Crystal; System; Functional; Remark; Isotropic HFCC of ²⁹Si [MHz]; ²⁹Si dipolar hyperfine coupling T (A∥ = a_iso + 2T) [MHz]
Si; Se–Te defect pair (SeSi–TeSi), charge +1, spin 1/2, about C3v symmetry, nucleus: Si with 3 Si at 2.33 to 2.35 Å and 1 Te at 2.57 Å, 4.83 Å from the atom with the most spin, mean of 3 alike; DFT-HSE06; "probably depends on the cell's size; sensitive to the k-mesh; the isotropic part lacks core polarization"; -2.27; -1.26
4H-SiC; Mg–S defect pair (MgSi–SC), 4H polytype, charge +1, spin 1/2, on the quasi-cubic site of C and the quasi-cubic site of Si, about C1 symmetry, nucleus: Si with 4 C at 1.85 to 1.89 Å, 1.85 Å from the atom with the most spin; r²SCAN on HSE06 geometries; the isotropic part lacks core polarization; 26.5; -1.41